DFT results

alpha-quartz SiO2 (P3221), C on O's site next to P on Si's site, charge +1, spin 1, about C1 symmetry, nucleus: O with 1 P at 1.53 Å and 1 Si at 1.66 Å, 2.64 Å from the atom with the most spin by hybrid DFT (HSE06) → site-projected net spin of p character (PAW sphere) 0.026 electrons